| compound | space group | case | theory | remark | result |
|---|---|---|---|---|---|
| TiCoAl(100) slab | I4mm | 7.0 Å film | DFT-HSE06 | - | work function 3.90 eV |
| Ruddlesden–Popper Sr3Ti2O7 | I4/mmm | substitutional indium on the strontium site (In_Sr) (12-fold site), 1 in 6 | DFT-HSE06 | doubtful | net spin moment of the cell 0.500 μB; largest spin moment on one atom 0.244 μB |
| Bi2Si2O7 | C2/m | (110) surface, 5.6 Å film | DFT-HSE06 | - | mean distance to the nearest neighbour 1.729 Å; distance between the film's outermost nuclei 3.930 Å; shortest distance between two atoms 1.603 Å |
| SiTe2 (silicon ditelluride) | - | substitutional tin on the silicon site (Sn_Si) in a sheet, 1 in 8 | TM | - | ionization energy 5.26 eV |
| SrBi2O6 | P-31m | substitutional niobium on the bismuth site (Nb_Bi), 25% Nb | DFT-r2SCAN | doubtful: two programs disagree under PBEsol | median energy of the optical transitions 7.276 eV |
| K4PtP2 | R-3m | neutral Pt-on-P antisite, 28-atom cell, from the pure elements | DFT-HSE06 | doubtful: it includes the strain energy of another functional's geometry | formation energy 1.65 eV |
| Ta4SnC2As | P-6m2 | (11-20) surface, 4.9 Å film | DFT-HSE06 | - | work function 3.91 eV |
| MgZn2WO6 | R3 | neutral vacant tungsten site (Va_W), 40-atom cell | DFT-HSE06 | doubtful | calculated widest gap near the Fermi level 1.796 eV |